When orthorhombic Cu2SiO3 (space group #44) is calculated with PET-OMat-S (machine-learned potential), the minimum optical phonon frequency ω_min at the Γ point (imaginary modes negative) is -67.94 cm-1.
When CsBeP (space group P63/mmc) is calculated with r²SCAN (remark: without LO-TO splitting), the highest optical phonon frequency at Γ is 568 cm-1.
We ran rev-vdW-DF2 on CaV2O6 (space group C2/m) (+1% uniaxial strain along [001]) and found that its volume is 14.0 A^3/atom.
When Si (space group Ia-3) (-1% biaxial strain in the (111) plane) is calculated with GGA-PBEsol, the energy relative to the unstrained structure is 2.157 meV atom⁻¹ and the direction-averaged in-plane stress σ_ip (positive for tension) is -1.898 GPa.
We ran r²SCAN on GeSi7C2 (space group R3m) and found that its c33 is 288.8 GPa, its c44 is 69.81 GPa, its ν_H is 0.227, its empirically predicted hardness H_V is 11.14 GPa, its speed of sound (longitudinal, polycrystalline) is 8.388 km/s and its S-wave velocity of the polycrystalline material is 4.986 km/s.
We ran GGA-PBEsol on PdNi3Si4 (space group Amm2) (-1% biaxial strain in the (100) plane) and found that its computed E_g is 0.00 eV.
When BeGaAlTe4 (space group I-4) (+0.8% biaxial strain in the (001) plane) is calculated with HISS+SOC (remark: without LO-TO splitting), the highest optical phonon frequency at Γ is 456 cm-1.
When orthorhombic TiPdGeSi (space group #31) is calculated with HSE12, the computed E_g is 0.00 eV.
When tetradymite-type Bi2Te2Se (space group #166) (+3% uniaxial strain along [1-100]) is calculated with PET-OMat-S+D3(BJ) (machine-learned potential), the volume is 31.9 A^3/atom.
When tetragonal ordered CaS0.75Se0.25 (space group #123) is calculated with HSE, the volume is 23.9 A^3/atom.
When rhombohedral ordered Mg0.5Hg0.5S (space group #160) is calculated with PBEsol+D3(BJ), the minimum optical phonon frequency ω_min at the Γ point (imaginary modes negative) is 42.38 cm-1.
We ran GGA-PBEsol on PbHg4Te5 (space group Imm2) (remark: doubtful) and found that its mean clamped-ion dielectric constant is 14.22 and its mean long-wavelength refractive index is 3.771.
When CaZn4Se4Te (space group Imm2) (+3% shear strain between [100] and [010]) is calculated with r²SCAN, the average nearest-neighbor distance is 2.530 Å, the shortest Ca–X distance (X in the first shell) is 2.798 Å and the longest center-to-vertex distance in the Ca coordination polyhedron is 2.800 Å.
When orthorhombic Ti2PdSi2 (space group #71) is calculated with PET-OMAD-S (machine-learned potential), the formation energy is -0.82 eV per atom.
When tetragonal Zr2Ag3 (space group #129) (+1% biaxial strain in the (100) plane) is calculated with GGA-PBEsol (remark: without LO-TO splitting), the highest optical phonon frequency at Γ is 217 cm-1.
When rhombohedral Sn3NO4F3 (space group #146) is calculated with HSE (remark: doubtful: two programs disagree under PBEsol), the volume is 18.9 A^3/atom.